Calculated properties

| Crystal | Space group | Case | Method | Net magnetic moment [μB/atom] |
|---|---|---|---|---|
| Ni₂Co₂GeSi | P4/mmm, #123 | on the lattice of Ni2Pd2GeSi | TASK | 0.28 |
| CuCoPt₄Ru₂ | C222, #21 | - | TM | 0.31 |
| IrTiO₃ | R3c, #161 | - | DFT-HSE06 | 0.20 |
| Hf2FeIn | P4/mmm | - | OFR2 | 0.20 |